Calculated properties

Formula  Symmetry  System  Method  Ionization potential (IP) [eV]
PbF2  Fm-3m  (110) surface, ending in PbF2 over PbF2, from the bulk band edges  DFT (r2SCAN)  6.5